Simulation summary

hybrid DFT (HSE06) gives Ti on In's site with added H near the interface of amorphous Al2O3 on amorphous In3GaZn2O8 (2.3 Å into the amorphous In3GaZn2O8 from interface 1) (remark: one site in one model; shallow levels aren't counted) a lowest-formation-energy charge state across the whole amorphous In3GaZn2O8 band gap of 2 e.